r2SCAN+rVV10 run on pseudomorphic Nb on Rh(111), 1 monolayer (remark: the slab's magnetism may be an artefact) finished: electronic work function (EWF) = 5.15 eV, min. distance, first deposited layer to substrate rhodium atoms = 2.73 Å, Bader charge q per atom, first atomic layer = 0.35 e, absolute Hirshfeld spin moment per atom of the top layer = 0.25 μB, top-layer d-band centroid relative to the Fermi energy = 0.79 eV
DFT (r2SCAN) run on ruthenium metal [P63/mmc], free-standing (0001) nanofilm (thickness 1.07 nm), 5 atomic planes, ordered array of 7.9 N adatoms per nm² on the upper surface (remark: this method missed its lab check on elements' work functions) finished: (Φ_top + Φ_bottom)/2 = 5.48 eV
DFT (r2SCAN) run on nickel monoaluminide [Pm-3m], free-standing (110) nanofilm (thickness 0.61 nm), 3 atomic planes, ordered array of 8.6 H adatoms per nm² on the upper surface (remark: this method missed its lab check on elements' work functions) finished: (Φ_top + Φ_bottom)/2 = 4.61 eV
r2SCAN+rVV10 run on pseudomorphic Pb/W(100), θ = 3 ML (remark: the slab's magnetism may be an artefact) finished: electronic work function (EWF) = 3.92 eV, min. distance, first deposited layer to substrate tungsten atoms = 3.06 Å, Bader charge q per atom, first atomic layer = -0.12 e, absolute Hirshfeld spin moment per atom of the top layer = 0.00 μB
RPBE on rescaled r2SCAN geometries run on metallic rhodium [Fm-3m], free-standing (111) nanofilm (thickness 1.1 nm), 5 monolayers (remark: this method missed its lab check on elements' work functions) finished: workfunction ϕ = 5.00 eV
rev-vdW-DF2 run on an adlayer of NO on Cu(111), 0.9 nm² cell finished: work function at an adsorbate density of 1.1 nm⁻² = 5.22 eV, mean net charge per adsorbate from Bader analysis, coverage 1.1 per nm² = -0.53 e, work function at an adsorbate density of 4.4 nm⁻² = 5.55 eV, mean net charge per adsorbate from Bader analysis, coverage 4.4 per nm² = -0.46 e, work function at an adsorbate density of 6.7 nm⁻² = 5.81 eV, mean net charge per adsorbate from Bader analysis, coverage 6.7 per nm² = -0.46 e
PBEsol on rescaled r2SCAN geometries run on Mo [Im-3m], free-standing 0.47 nm diameter [111] nanowire, 3 atoms per repeat (remark: this method missed its lab check on elements' work functions; the relaxation wasn't fully converged) finished: workfunction ϕ = 4.16 eV
rev-vdW-DF2 run on an adlayer of atomic I on Si-terminated C49-TiSi2(021) (axes a < c < b), 1.36 nm² cell (remark: the surface itself rearranges) finished: work function at an adsorbate density of 8.8 nm⁻² = 5.02 eV, mean net charge per adsorbate from Bader analysis, coverage 8.8 per nm² = -0.37 e
r2SCAN+rVV10 run on RuAl(110) slab, initially bare, with F surface coverage of 8.0 atoms per square nanometre, 1.00 nm² supercell (remark: a rebuilt layer, which a real surface needn't reach; r2SCAN+rVV10's magnetism here may be an artefact; this method missed its lab check on level shifts) finished: electronic work function = 4.42 eV, work-function difference, modified minus unmodified surface = -0.41 eV
r2SCAN+rVV10 run on pseudomorphic Ta on Rh(100), 2 monolayers finished: electronic work function (EWF) = 5.16 eV, min. distance, first deposited layer to substrate rhodium atoms = 2.80 Å, Bader charge q per atom, first atomic layer = 0.62 e, absolute Hirshfeld spin moment per atom of the top layer = 0.00 μB, top-layer d-band centroid relative to the Fermi energy = 1.16 eV
rev-vdW-DF2 run on NH/Ir(211), supercell area of 1.09 nm² finished: work function at an adsorbate density of 14.6 nm⁻² = 3.51 eV, mean net charge per adsorbate from Bader analysis, coverage 14.6 per nm² = -0.54 e, work function at an adsorbate density of 16.4 nm⁻² = 3.16 eV, mean net charge per adsorbate from Bader analysis, coverage 16.4 per nm² = -0.55 e
rev-vdW-DF2//r2SCAN+rVV10 run on initially clean W(110) after adsorption of 10.6 F atoms per nm², 0.85 nm² supercell (remark: r2SCAN+rVV10 missed its lab check on level shifts) finished: electronic work function = 5.70 eV, work-function difference, modified minus unmodified surface = 0.70 eV